Computed values

| crystal | system | functional | remark | attacked sulfur to leaving sulfur distance [angstrom] | distance of the molecule's fluorine atom from the attacked sulfur atom [angstrom] | distance between the F of the molecule and the transferred H [angstrom] | leaving S–transferred H separation [angstrom] |
|---|---|---|---|---|---|---|---|
| a-GeS<sub>2</sub> | reaction S-S + HF → S-F + H-S of one molecule with one S-S bond, at one 2.05 Å bond picked as typical, with the attacked S bonded to 1 S and 1 Ge, and the leaving S to 2 S at an angle of 107° to the bond, in the product | r²SCAN+rVV10 | a learned potential made the glass | 3.67 | 1.65 | 3.70 | 1.35 |